Computed values

Formula & Space group & System & Functional & Remark & Result \\
\hline
rubidium potassium barium antimonide (RbKBa2Sb2) & P-6m2 & - & HSE06 & - & computed minimum direct band gap 1.037 eV \\
intermetallic TiRuPtAl & I-4m2 & - & SevenNet-0 (machine-learned potential) & doubtful: it relaxed to a cell whose proportions differ from the given one's by over 8% & E_f -0.95 eV per atom \\
intermetallic Pd5In & Cmmm & +3.6% shear strain between [010] and [100] & vdW-DF-cx & - & near-Fermi-level density of states (DOS, window half-width ≈ 0.2 eV) 0.892 states/eV per atom \\
intermetallic CoNi4 & R-3m & - & SevenNet-l3i5 (machine-learned potential) & - & E_f -0.01 eV per atom \\